{"formula": "OH-terminated amorphous HfO2 (6.7 OH nm⁻²)", "case": "reaction O-H* + HfCpCl3 → O-Hf(C5H5)Cl2* + HCl (HfCpCl3 = trichloro(cyclopentadienyl)hafnium) at a full inhibitor layer of bis(dimethylamino)dimethylsilane (bound by SiMe2(NMe2)2 + H* → SiC4H12N* + C2H7N; 1.7 per nm²), less one molecule per cell,, 1.19 nm² cell", "xc": "HSE06-D3(BJ)//r2SCAN+rVV10", "remark": "not checked against measurements; one patch of a glass that a learned potential made; the separated products may be too high", "reaction energy (from the separated reactants to the separated products) [eV]": -0.93}
{"formula": "amorphous InGaZnO4 of low density (4.75 g/cm³)", "case": "Ga atom (bonded to 5 O; to 4 O without the defect; 3.71 Å from the defect) at an O vacancy holding one H (charge +1; as H on metal; the missing O was bonded to 2 Ga and 1 Zn; nearest metals Zn at 2.0 Å, Ga at 2.5 Å, Ga at 3.3 Å, In at 3.6 Å and In at 3.7 Å)", "xc": "r2SCAN", "remark": "such values missed their lab check; a learned potential made the glass; includes a lasting rearrangement of the glass; the sign means little, as η is near 1", "quadrupole coupling C_Q of ⁷¹Ga [MHz]": -20.8, "field-gradient asymmetry η": 0.95}